{"formula": "ZrTiN2", "sg": "P-6m2", "case": "-0.75% isotropic strain within the (0001) plane", "xc": "PET-MAD-S 1.6 (machine-learned potential)", "volume [Å³/atom]": 10.7}